Task: estimate the LAK on r2SCAN geometries result for an O atom (bonded to 1 Ga and 2 Zn; 3.72 Å from the defect) at interstitial H (charge +1; as a hydroxyl; nearest metals In at 2.6 Å, In at 2.6 Å, Zn at 2.8 Å, Ga at 3.0 Å and Ga at 3.0 Å) in a-InGaZnO4 at a low density of 5.53 g/cm³ (remark: such values missed their lab check; a learned potential made the glass).
Answer: C_Q(¹⁷O) 5.15 MHz